At the BEEF-vdW level, the (11-20) surface of Ge3SeTe2 [P3m1] (10.2 Å film) (remark: doubtful: it includes the strain energy of another functional's geometry) shows a γ$_{surf}$ of 0.3 J m⁻².